Computed values

Crystal, Case, Method, Remark, Arrhenius activation energy of the reaction from the adsorbed state (400 °C) [eV], Log10 of the rate constant of the reaction from the adsorbed state in s⁻¹ (400 °C), Log10 of the reverse rate constant in s⁻¹ (400 °C), "Log10 of the forward rate per site in s⁻¹, ignoring the reverse reaction (400 °C)"
clean Cu(110), "reaction MoCl5 → MoCl4* + Cl* at a full inhibitor layer of (dimethylamino)trimethylsilane (bound by SiMe3(NMe2) → SiC5H14N* + ½ H2; 1.9 per nm²), 1.08 nm² cell, gas at 10 Pa", transition-state theory on optB88-vdW//r2SCAN+rVV10, "not checked against measurements; an unconfirmed saddle; the inhibitors move aside, over an unknown barrier; with estimated vibrations", 0.38, 10.3, 8.4, 4.1